Simulation summary

1. SiMe3Cl adsorbed on amorphous SiO2 with 4.1 F per nm², molecularly adsorbed at 0.69 per nm²: r2SCAN+rVV10 (remark: not checked against measurements; one small patch, and a learned potential made the glass; the surface is metastable, as it has a lower form) electronic adsorption energy ΔE_ads, exothermic negative -0.53 eV